Crystal & Symmetry & Method & Result \\
\hline
K2CAsPO7 & P21/m, No. 11 & r2SCAN & 3p orbital population per K atom (occupied states) 6.0; occupied K 3p band center relative to the valence band maximum -11.61 eV; 2p orbital population per C atom (occupied states) 1.4; occupied C 2p band center relative to the valence band maximum -5.86 eV; 4s orbital population per As atom (occupied states) 1.6; occupied As 4s band center relative to the valence band maximum -7.75 eV \\
HgMnF6 & R-3 & r2SCAN+U & 5d orbital population per Hg atom (occupied states) 9.9; occupied Hg 5d band center relative to the valence band maximum -3.26 eV; 3d orbital population per Mn atom (occupied states) 4.6; occupied Mn 3d band center relative to the valence band maximum -3.59 eV; 2p orbital population per F atom (occupied states) 5.6; occupied F 2p band center relative to the valence band maximum -2.30 eV \\
AcPdTeO6 & P-31c, No. 163 & r2SCAN & 5s orbital population per Te atom (occupied states) 0.7; occupied Te 5s band center relative to the valence band maximum -10.44 eV; 5p orbital population per Te atom (occupied states) 1.2; occupied Te 5p band center relative to the valence band maximum -6.67 eV; 2p orbital population per O atom (occupied states) 4.9; occupied O 2p band center relative to the valence band maximum -3.88 eV \\
LaY2ZrN4 & P2/m & r2SCAN & 4d orbital population per Zr atom (occupied states) 2.1; Zr 4d-band center vs. EF (occupied states) -3.57 eV; 2p orbital population per N atom (occupied states) 4.1; N 2p-band center vs. EF (occupied states) -3.40 eV \\
NH4PdCl3 & P-4m2, No. 115 & r2SCAN & 3p orbital population per Cl atom (occupied states) 5.5; occupied Cl 3p band center relative to the valence band maximum -2.85 eV \\
Tb2Te4O11 & C2/c, No. 15 & r2SCAN & 2p orbital population per O atom (occupied states) 5.0; occupied O 2p band center relative to the valence band maximum -2.61 eV \\
C8H5KO4 & Pca21, No. 29 & r2SCAN+rVV10 & 2p orbital population per O atom (occupied states) 4.7; occupied O 2p band center relative to the valence band maximum -3.17 eV \\
Rb3Sr2NpO6 & C2/m & r2SCAN+U & 2p orbital population per O atom (occupied states) 5.1; occupied O 2p band center relative to the valence band maximum -2.57 eV \\
Mg2AgZnGa & P21/m, No. 11 & r2SCAN & 4p orbital population per Ga atom (occupied states) 3.2; Ga 4p-band center vs. EF (occupied states) -3.22 eV \\
La3IrIn3Si2 & P-62m, No. 189 & r2SCAN & 5d orbital population per La atom (occupied states) 2.2; La 5d-band center vs. EF (occupied states) -2.47 eV; 4f orbital population per La atom (occupied states) 0.2; La 4f-band center vs. EF (occupied states) -1.89 eV; 5d orbital population per Ir atom (occupied states) 8.0; Ir 5d-band center vs. EF (occupied states) -2.55 eV \\
CrNi2Ir & Pmm2, No. 25 & r2SCAN & 3d orbital population per Cr atom (occupied states) 5.0; Cr 3d-band center vs. EF (occupied states) -2.33 eV; 3d orbital population per Ni atom (occupied states) 8.8; Ni 3d-band center vs. EF (occupied states) -1.93 eV; 5d orbital population per Ir atom (occupied states) 8.0; Ir 5d-band center vs. EF (occupied states) -3.55 eV \\
BaTi6O13 & P-1 & r2SCAN & 5p orbital population per Ba atom (occupied states) 5.9; occupied Ba 5p band center relative to the valence band maximum -10.10 eV; 3d orbital population per Ti atom (occupied states) 1.9; occupied Ti 3d band center relative to the valence band maximum -3.04 eV; 2p orbital population per O atom (occupied states) 4.9; occupied O 2p band center relative to the valence band maximum -2.18 eV \\